hydroxylated (101) face of α-cristobalite SiO2 with 4.9 OH nm⁻² present as single silanols, band of the Ru-C stretch of CH bonded to two C and Ru (one mode per cell) at the reacting site before the step O-Ru(C5H5)* + HCOOH → O-Ru(O2CH)* + CpH (earlier: RuCp2 binds at O-H and loses Cp as CpH), cell area 1.6 nm² by GGA-PBEsol (remark: such values missed their lab check in r2SCAN+rVV10; less sure, as it couples to atoms that were held) → band position (harmonic approximation) 463 cm-1
4H-SiC, phosphorus–scandium complex (P_Si–Sc_Si), polytype 4H, defect charge +1, local symmetry C1 by RPBE at r2SCAN's lattice → average distance between the defect P atom and 2 neighboring C atoms 1.785 Å
Si(100)-(2×1), with one H on each dimer atom, band of the bend of CH bonded to two C and Ru (mixed with the C-C stretch of CH bonded to two C and Ru; wag of CH2 bonded to two C; the highest in wavenumber of 5 such; one mode per cell) at the reacting site after the step Si-H* + Ru(EtCp)(dmpd) → Si-Ru(EtCp)* + Hdmpd (dmpd = 2,4-dimethylpentadienyl), 1.2 nm² cell by r2SCAN+rVV10 (remark: the product may have lower forms) → portion of the band attributable to the stated motion 34 %
Ga-Zn-O in the amorphous phase (Ga:Zn at. ratio 5:1), Ga atom (bonded to 5 O; to 6 O without the defect; 3.35 Å from the defect) at an O vacancy (charge 0; the missing O was bonded to 3 Ga; nearest metals Ga at 1.5 Å, Ga at 1.5 Å, Ga at 2.0 Å, Ga at 3.2 Å and Zn at 3.3 Å) by LAK on r2SCAN geometries (remark: such values missed their lab check; a learned potential made the glass) → ⁷¹Ga quadrupolar coupling constant C_Q 24.9 MHz